The (100) surface of Ge2Si (Pmn21) (8.0 Å film, hydrogen-capped) was studied in HSE, where its calculated band-gap energy equals 1.96 eV. Within PET-OMat-S (machine-learned potential), In4NP2As (R3m, rhombohedral) is found to have a G_VRH of 29.02 GPa, an E_VRH of 75.18 GPa, an elastic stiffness constant C11 of 99.98 GPa, an elastic stiffness constant C12 of 40.65 GPa, an elastic stiffness constant C13 of 36.20 GPa and an elastic stiffness constant C33 of 127.5 GPa.